First-principles data

Co1 Fe1 Si1 (P6̄2m, #189), Fe_Co×, 27-atom cell, chemical potentials of the pure elements / r²SCAN+rVV10 (remark: doubtful: it includes the strain energy of another functional's geometry) / formation enthalpy 0.24 eV
Sn2SSe3 (Pmn21), neutral Sn vacancy (next to 2 S and 4 Se), 24-atom cell, from the pure elements / r²SCAN+D3(BJ) / formation enthalpy 3.07 eV
Mg1 Sc3 Se8 Y3 (R3̄m, #166), V_Se× (6-fold site), 30-atom cell, chemical potentials of the pure elements / LDA (remark: doubtful: it includes the strain energy of another functional's geometry) / formation enthalpy 4.37 eV
Sb2 Sc3 Zr1 (P4̄m2, #115), Sc_Zr×, 24-atom cell, chemical potentials of the pure elements / r2SCAN / formation enthalpy -0.28 eV
Mg2CoWO6 (R3), neutral Li interstitial, 40-atom cell, from the pure elements / PBEsol / formation enthalpy -1.10 eV
Ag3 Au1 Ba8 (R3̄m, #166), Au_Ag×, 24-atom cell, chemical potentials of the pure elements / SevenNet-l3i5 (machine-learned potential) / formation enthalpy -1.40 eV
Pd1 Te2 Zr6 (P31m, #157), Pd_Zr× (12-fold site), 27-atom cell, chemical potentials of the pure elements / r²SCAN+SOC (remark: doubtful: it includes the strain energy of another functional's geometry) / formation enthalpy 0.38 eV
Ge10Si5C (P1), neutral Ge vacancy (site 4 of 10), 32-atom cell, from the pure elements / r2SCAN / formation enthalpy 2.20 eV